{"compound": "α-Al2O3", "space_group": "R-3c, No. 167", "system": "pair made of Ge replacing Al and Zn replacing Al, minimum-energy configuration at every charge state", "method": "HSE06 hybrid DFT", "remark": "the supercell may bias an open shell's anisotropy; not checked against measurements", "slope of the formation energy with tensile biaxial strain in the (001) plane (charge +1, Fermi level at the valence band top) [meV/%]": -74, "slope of the formation energy with tensile strain under uniaxial stress along [100] (charge +1, Fermi level at the valence band top, minimum over orientations) [meV/%]": -50, "slope of the formation energy with tensile strain under uniaxial stress along [100] (charge +1, Fermi level at the valence band top, maximum over orientations) [meV/%]": -6}